Calculations on Ta$_2$W$_2$S$_3$Se$_5$ (P3m1) with optB88-vdW yield a density of electronic states g(E) within roughly 0.4 eV on either side of the Fermi level of 0.351 states/eV per atom.